At the r²SCAN level, tetragonal CoPTa$_{4}$ [P4/mcc] shows a 298 K rms displacement ⟨u_c²⟩^(1/2) of tantalum atoms of 0.059 angstrom, a Ta RMS displacement ⊥ c at 298 K of 0.056 angstrom, a 298 K rms displacement ⟨u_c²⟩^(1/2) of cobalt atoms of 0.050 angstrom, a Co RMS displacement ⊥ c at 298 K of 0.058 angstrom, a 298 K rms displacement ⟨u_c²⟩^(1/2) of phosphorus atoms of 0.062 angstrom and a P RMS displacement ⊥ c at 298 K of 0.060 angstrom.

According to r²SCAN, rhombohedral CrNaSe$_{2}$ [R$\bar{3}$m] (calculated at 600 K) has a median mean free path of heat-carrying phonons of 9.2 nm, a median heat-carrier speed of 2.3 km/s and a κ-weighted median phonon relaxation time of 4.0 ps.

At the r2SCAN+U level, mullite-type LaMn$_{2}$O$_{5}$ shows a cell volume per atom of 12.0 Å3/atom.

According to r2SCAN + SOC, monoclinic Ge$_{3}$SSe$_{2}$ [C2/m] (remark: The undoped crystal's own electrons and holes change the coefficient by 10 μV/K or more up to 10¹⁸ per cm³ at 300 K, up to 10¹⁹ at 600 K and up to 10¹⁹ at 900 K, and the second set's often at heavier doping and lower temperature too. Those values hang on the gap, and on giving electrons and holes the same relaxation time. r2SCAN can close a real gap. HSE06 gives these bands a gap of 0.15 eV) has a Seebeck coefficient along the most conductive principal axis at 300 K without doping of 64 uV/K, a Seebeck coefficient along the most conductive principal axis at 600 K without doping of 49 uV/K, a Seebeck coefficient along the most conductive principal axis at 900 K without doping of 45 uV/K, a zero-doping Seebeck coefficient at 300 K in the second most conductive principal direction of 60 uV/K, a zero-doping Seebeck coefficient at 600 K in the second most conductive principal direction of 48 uV/K and a zero-doping Seebeck coefficient at 900 K in the second most conductive principal direction of 41 uV/K.

According to r2SCAN+rVV10, Sr3Te2S [P-3m1] has a phonon free energy at 50 K of 21 meV per atom, a phonon free energy at 100 K of 15 meV per atom, a phonon free energy at 200 K of -11 meV per atom, a phonon free energy at 298 K of -49 meV per atom, a phonon free energy at 600 K of -209 meV per atom and a phonon free energy at 1000 K of -481 meV per atom.

According to r²SCAN, BaSi6N8 [Imm2] (remark: signs depend on the cell's orientation) has an electro-optic coefficient r$_{33}$ of 0.81 pm/V, an electro-optic coefficient r$_{23}$ of -0.34 pm/V, an electro-optic coefficient r$_{42}$ of -0.24 pm/V, an electro-optic coefficient r$_{51}$ of 0.17 pm/V and an electro-optic coefficient r$_{13}$ of -0.12 pm/V.

At the r2SCAN+U level, Nd2Co(SO4)2(TeO3)2 [P-1] shows a r.m.s. amplitude of vibration of oxygen parallel to the a axis at 298 K of 0.126 angstrom, a r.m.s. amplitude of vibration of oxygen parallel to the b axis at 298 K of 0.123 angstrom and a 298 K rms displacement ⟨u_c²⟩^(1/2) of oxygen atoms of 0.115 angstrom.

At the r²SCAN level, θ-AlF$_{3}$ shows a static relative permittivity of 4.7. Experimentally, AlF3 (R-3c) has a static permittivity of 6.

At the HSE06 level, gamma-Ni$_{2}$O$_{4}$Si shows an electronic part of the relative permittivity (ε$_{el}$) of 3.80, a refractive index (RI) of 1.95, an optical birefringence of 0.000, a normal-incidence reflectance below the band gap of 0.104 and an electronic polarizability of 7.53 Å³ per formula unit. Experimentally, Ni2O4Si (orthorhombic, Pnma) has a refractive index of 1.987 (at 589 nm, middle principal value).

At the HSE06 + SOC level, monoclinic GeIn$_{2}$Se$_{4}$ [C2/m] shows a largest principal value of the undoped σ/τ tensor at 300 K of 0.00010 ×10¹⁸ per Ω m s, a largest principal value of the undoped σ/τ tensor at 600 K of 0.063 ×10¹⁸ per Ω m s, a largest principal value of the undoped σ/τ tensor at 900 K of 0.68 ×10¹⁸ per Ω m s, a second-largest eigenvalue of the σ/τ tensor at zero doping and 300 K of 7e-05 ×10¹⁸ per Ω m s, a second-largest eigenvalue of the σ/τ tensor at zero doping and 600 K of 0.051 ×10¹⁸ per Ω m s and a second-largest eigenvalue of the σ/τ tensor at zero doping and 900 K of 0.59 ×10¹⁸ per Ω m s.

According to HSE06 + SOC, electrons in CaBi6O4(PO4)4 [P-1] has a thermoelectric power (TEP) at 300 K with doping of 1e+18 per cubic centimetre of -658 uV/K, a thermoelectric power (TEP) at 300 K with doping of 1e+19 per cubic centimetre of -460 uV/K, a thermoelectric power (TEP) at 300 K with doping of 1e+20 per cubic centimetre of -264 uV/K and a thermoelectric power (TEP) at 300 K with doping of 1e+21 per cubic centimetre of -84 uV/K.

At the r²SCAN level, trigonal Hf$_{2}$O$_{9}$Sr$_{3}$Ti [P$\bar{3}$m1] (remark: has imaginary modes) shows a frequency of the most unstable phonon mode of -148 cm-1, an upper limit of the phonon spectrum of 873 cm-1 and a frequency of the highest longitudinal optical (LO) mode at the Γ point of 866 cm-1.

At the r²SCAN level, orthorhombic GaO$_{6}$Tb$_{3}$ [Cmc2$_{1}$] (calculated at 300 K) shows a lattice thermal conductivity along the a axis within a single 100 nm grain of 3.2 W/(m K), a b-axis κ$_{ph}$ within one 100 nm crystallite of 2.9 W/(m K) and a c-axis lattice thermal conductivity of a single 100 nm grain of 4.3 W/(m K).

According to r2SCAN + SOC, negative charge carriers (e⁻) in monoclinic CaCuScSe$_{3}$ [P2$_{1}$/m] (remark: The undoped crystal's own electrons and holes change the coefficient by 10 μV/K or more up to 10¹⁸ per cm³ at 600 K and up to 10¹⁹ at 900 K, and the second set's often at heavier doping and lower temperature too. Those values hang on the gap, and on giving electrons and holes the same relaxation time. r2SCAN usually makes a gap too narrow. HSE06 gives these bands a gap of 1.21 eV) has a thermoelectric power (TEP) at 600 K with doping of 1e+18 per cubic centimetre of -434 uV/K, a thermoelectric power (TEP) at 600 K with doping of 1e+19 per cubic centimetre of -362 uV/K, a thermoelectric power (TEP) at 600 K with doping of 1e+20 per cubic centimetre of -170 uV/K and a thermoelectric power (TEP) at 600 K with doping of 1e+21 per cubic centimetre of -41 uV/K.

According to r²SCAN, triclinic AuIn$_{3}$O$_{6}$ [P$\bar{1}$] has an upper limit of the phonon spectrum of 686 cm-1, a frequency of the highest longitudinal optical (LO) mode at the Γ point of 686 cm-1, a mean phonon frequency of 328 cm-1, a Debye temperature Θ$_{D}$ based on the mean phonon frequency ⟨ω⟩ of 630 K, a largest phonon band gap of 18 cm-1 and a phonon zero-point energy E$_{ZP}$ of 61.1 meV per atom.

At the r2SCAN+U and HSE06 level, Ca3Co2O6 [C2/c] shows a static relative permittivity of 17.4.